Calculated properties

We ran HSE on AgHg$_{3}$F$_{7}$ [C2/m, monoclinic] and found that its calculated direct band gap is 1.76 eV, its calculated band gap including spin-orbit coupling is 1.64 eV and its calculated minimum direct band gap with spin-orbit coupling is 1.68 eV. We ran r²SCAN on Ti9C2N4 [P-3c1] and found that its bulk resistivity times mean free path along the axis where the product is largest is 17.4 ×10⁻¹⁶ Ω m². When ZnMn$_{3}$O$_{7}$·3H$_{2}$O [R$\bar{3}$, rhombohedral] is calculated with r2SCAN+U+rVV10, the elastic stiffness C11 is 245 GPa, the elastic stiffness C12 is 71.3 GPa, the elastic stiffness C13 is 46.8 GPa, the elastic stiffness C33 is 102 GPa, the elastic stiffness C44 is 24.7 GPa and the elastic stiffness C14 is 6.5 GPa. We ran r2SCAN+rVV10 on C$_{22}$H$_{12}$N$_{6}$NiS$_{4}$ [P$\bar{1}$, triclinic] and found that its elastic stiffness C11 is 24.7 GPa, its elastic stiffness C12 is 15.1 GPa, its elastic stiffness C13 is 15.7 GPa, its elastic stiffness C22 is 22.1 GPa, its elastic stiffness C23 is 12.9 GPa and its elastic stiffness C33 is 22.0 GPa.